LDA on r²SCAN+rVV10 geometries gives a free-standing (110) film of 8 cation layers cut from polar orthorhombic (Pca21) ZrO2 (polar axis c, with 3 H2O taken up on each face per 37 Å² cell) (remark: the same calculation in r2SCAN+rVV10 missed its lab check) a surface energy (mean of both faces, relative to the crystal and free H2O at 0 K) of -0.70 J m⁻² and an E$_{ads}$ per H$_{2}$O on the clean slab (negative if exothermic) of -1.877 eV. HSE06 on r²SCAN+rVV10 geometries predicts that a free-standing (010) film of 6 cation layers cut from polar orthorhombic (Pca21) Hf0.5Zr0.5O2 (polar axis c, Hf and Zr in alternate planes, with 2 HCl taken up on each face per 27 Å² cell) (remark: not checked against measurements) has a surface energy (mean of both faces, relative to the crystal and free HCl at 0 K) of -0.17 J m⁻², a formation energy relative to monoclinic P21/c bulk and gas-phase HCl at 0 K of 20.0 meV per cation, an energy of the parent bulk crystal relative to the bulk monoclinic (P21/c) phase of 66.5 meV per cation and an E$_{ads}$ per HCl on the clean slab (negative if exothermic) of -1.655 eV. PBEsol on r²SCAN+rVV10 geometries gives a free-standing (011) film of 8 cation layers cut from monoclinic (P21/c) HfO2 (with 1 HCl taken up on each face per 37 Å² cell) (remark: not checked against measurements) a surface energy (mean of both faces, relative to the crystal and free HCl at 0 K) of 0.50 J m⁻², a formation energy relative to monoclinic P21/c bulk and gas-phase HCl at 0 K of 146.1 meV per cation and an E$_{ads}$ per HCl on the clean slab (negative if exothermic) of -2.633 eV.